DFT results

The (Y_La–Al_La) defect complex in hexagonal La2O3 (charge -1, spin 1/2, about Cs symmetry, nucleus: La with 7 O at 2.34 to 2.74 Å, 3.98 Å from the atom with the most spin, mean of 2 alike) was studied in HSE06 hybrid DFT (remark: the isotropic part lacks core polarization), where its principal ¹³⁹La hyperfine value (smallest in size) equals 20.6 MHz, its principal ¹³⁹La hyperfine value (middle in size) equals 21.5 MHz and its principal ¹³⁹La hyperfine value (largest in size) equals 21.9 MHz.